monoclinic Ge3Se2Sn2Te3 in C2/m, monoclinic by DFT-LDA → calculated E_g 0.00 eV
alpha-KrF2 in I4/mmm by r2SCAN+D3(BJ) → conduction-band effective mass 1.12 m_e
tetragonal Cd2GeN4Si in I-42m, tetragonal, biaxially strained by +3% in the (001) plane by HSE06 hybrid DFT → calculated E_g 1.57 eV
Co4Pd3Ni3 in P3m1 by optB86b-vdW → net magnetization 0.97 μB/atom